SnCsICl₂ in P4/mmm, tetragonal was studied in PET-OMAD-S (machine-learned potential), where its polycrystalline shear modulus in the Voigt-Reuss-Hill approximation equals 8.80 GPa, its Hill-averaged Young's modulus equals 23.30 GPa, its Γ-point frequency of the computational cell's topmost phonon branch equals 87.94 cm-1, its νH equals 0.324, its polycrystalline longitudinal elastic wave velocity vl equals 2.909 km/s and its transverse sound velocity vt of the polycrystalline aggregate equals 1.485 km/s. Ni₃CoH₄ in Pm3̄m, cubic was studied in PET-OMat-S (machine-learned potential), where its polycrystalline shear modulus in the Voigt-Reuss-Hill approximation equals 58.46 GPa, its Hill-averaged Young's modulus equals 160.6 GPa, its Γ-point frequency of the computational cell's topmost phonon branch equals 641.9 cm-1, its ΔE_mix vs. Fm3̄m NiH and Fm3̄m CoH equals 24.75 meV per atom, its νH equals 0.373 and its polycrystalline longitudinal elastic wave velocity vl equals 6.098 km/s. Within PET-OMat-S (machine-learned potential), Ga₂In₃Al₃P₂As₆ in Pm, monoclinic is found to have a polycrystalline shear modulus in the Voigt-Reuss-Hill approximation of 34.40 GPa, a Hill-averaged Young's modulus of 86.76 GPa, a Γ-point frequency of the computational cell's topmost phonon branch of 395.4 cm-1, a ΔE_mix vs. Pm In₃GaPAs₃ and Pm Al₃GaPAs₃ of 8.885 meV per atom, a νH of 0.261 and an empirical-model Hv of 5.194 GPa. InSc₄N₅ in C2/m, monoclinic was studied in PET-MAD-S 1.6 (machine-learned potential), where its polycrystalline shear modulus in the Voigt-Reuss-Hill approximation equals 140.0 GPa and its Hill-averaged Young's modulus equals 336.9 GPa. Within PET-MAD-S 1.6 (machine-learned potential), PbSrTl₂I₆ in C2/m, monoclinic is found to have a polycrystalline shear modulus in the Voigt-Reuss-Hill approximation of 6.56 GPa, a Hill-averaged Young's modulus of 17.28 GPa, a Γ-point frequency of the computational cell's topmost phonon branch of 131.0 cm-1, a ΔE_mix vs. Cmcm TlPbI₃ and Cmcm TlSrI₃ of -1.175 meV per atom, a νH of 0.318 and a polycrystalline longitudinal elastic wave velocity vl of 2.084 km/s. Within SevenNet-0 (machine-learned potential), GaCo₂FeTi₂ in Cmcm, orthorhombic is found to have a polycrystalline shear modulus in the Voigt-Reuss-Hill approximation of 44.28 GPa, a Hill-averaged Young's modulus of 121.6 GPa, a Γ-point frequency of the computational cell's topmost phonon branch of 333.2 cm-1, a ΔE_mix vs. P63/mmc Ti₂Fe₃Ga and P63/mmc Ti₂Co₃Ga of -2.437 meV per atom, a νH of 0.373 and a polycrystalline longitudinal elastic wave velocity vl of 5.495 km/s. WHfN₂O₂ in Pc, monoclinic was studied in PET-OMat-S (machine-learned potential), where its polycrystalline shear modulus in the Voigt-Reuss-Hill approximation equals 110.4 GPa, its Hill-averaged Young's modulus equals 284.9 GPa, its νH equals 0.291, its polycrystalline longitudinal elastic wave velocity vl equals 5.972 km/s, its transverse sound velocity vt of the polycrystalline aggregate equals 3.245 km/s and its Debye temperature ΘD from the average sound velocity equals 482.4 K. Within MACE-MPA-0 (machine-learned potential), PdPtGe₂ in Pmn2₁, orthorhombic is found to have a polycrystalline shear modulus in the Voigt-Reuss-Hill approximation of 42.99 GPa and a Hill-averaged Young's modulus of 116.1 GPa. Ba2OI2 in Ibam was studied in DFT-PBE, where its polycrystalline shear modulus in the Voigt-Reuss-Hill approximation equals 7.99 GPa, its Hill-averaged Young's modulus equals 21.33 GPa and its νH equals 0.334. Bi₄Sb₄S₆Te₅Se in Pm, monoclinic was studied in SevenNet-0+D3(BJ) (machine-learned potential), where its polycrystalline shear modulus in the Voigt-Reuss-Hill approximation equals 12.43 GPa, its Hill-averaged Young's modulus equals 33.95 GPa, its Γ-point frequency of the computational cell's topmost phonon branch equals 248.7 cm-1 and its ΔE_mix vs. Cm Bi₂Sb₂S₃Se₃ and Cm Bi₂Sb₂S₃Te₃ equals 1.678 meV per atom. Within MACE-MPA-0 (machine-learned potential), InAl₂Ga₃Sb₆ in Cm, monoclinic is found to have a polycrystalline shear modulus in the Voigt-Reuss-Hill approximation of 14.30 GPa, a Hill-averaged Young's modulus of 37.59 GPa, a Γ-point frequency of the computational cell's topmost phonon branch of 204.3 cm-1, a νH of 0.314, a polycrystalline longitudinal elastic wave velocity vl of 2.926 km/s and a transverse sound velocity vt of the polycrystalline aggregate of 1.523 km/s. GeHf₂O₆ in C2, monoclinic was studied in MACE-MPA-0 (machine-learned potential), where its polycrystalline shear modulus in the Voigt-Reuss-Hill approximation equals 27.35 GPa, its Hill-averaged Young's modulus equals 70.96 GPa, its Γ-point frequency of the computational cell's topmost phonon branch equals 854.7 cm-1, its νH equals 0.297, its polycrystalline longitudinal elastic wave velocity vl equals 4.124 km/s and its transverse sound velocity vt of the polycrystalline aggregate equals 2.216 km/s. Within DFT-r2SCAN, Y₂PN in P4/mmm, tetragonal is found to have a polycrystalline shear modulus in the Voigt-Reuss-Hill approximation of 83.56 GPa, a Hill-averaged Young's modulus of 200.4 GPa, a ΔE_mix vs. Fm3̄m YN and Fm3̄m YP of 358.8 meV per atom, a νH of 0.199, a polycrystalline longitudinal elastic wave velocity vl of 6.764 km/s and a transverse sound velocity vt of the polycrystalline aggregate of 4.146 km/s. Within SevenNet-l3i5 (machine-learned potential), Co₁₂Ir₃Pd in P6̄m2, hexagonal is found to have a polycrystalline shear modulus in the Voigt-Reuss-Hill approximation of 74.62 GPa, a Hill-averaged Young's modulus of 200.2 GPa, an elastic modulus C11 of 326.5 GPa, an elastic modulus C12 of 194.6 GPa, an elastic modulus C13 of 118.8 GPa and an elastic modulus C33 of 380.2 GPa. Within PET-OMat-S (machine-learned potential), Sn₂Si₄C₃Ge₃ in Cm, monoclinic is found to have a polycrystalline shear modulus in the Voigt-Reuss-Hill approximation of 38.35 GPa, a Hill-averaged Young's modulus of 100.9 GPa, a νH of 0.316, an empirical-model Hv of 5.791 GPa, a polycrystalline longitudinal elastic wave velocity vl of 5.429 km/s and a transverse sound velocity vt of the polycrystalline aggregate of 2.817 km/s. Within SevenNet-0 (machine-learned potential), MnCoPtNi in Pmm2 is found to have a polycrystalline shear modulus in the Voigt-Reuss-Hill approximation of 62.35 GPa, a Hill-averaged Young's modulus of 164.0 GPa, a νH of 0.315, a polycrystalline longitudinal elastic wave velocity vl of 4.308 km/s, a transverse sound velocity vt of the polycrystalline aggregate of 2.237 km/s and a Debye temperature ΘD from the average sound velocity of 323.3 K.